HSE06 run on monoclinic hafnium dioxide (P21/c, No. 14), Nb substitutional on Hf neighboring an O self-interstitial, charge -2, spin 1/2, about C1 symmetry, nucleus: O with 3 Hf at 2.14 to 2.21 Å and 1 Nb at 2.32 Å, 2.32 Å from the atom with the most spin finished: isotropic hyperfine parameter a for ¹⁷O = -0.80 MHz, axial component of the ¹⁷O hyperfine tensor, (A∥ − A_iso)/2 = -2.16 MHz, ¹⁷O CQ = -0.79 MHz, η = 0.36, N↑ − N↓ in the atom's Voronoi cell = 0.023 electrons, p-projected spin magnetization within the atom's PAW sphere = 0.004 electrons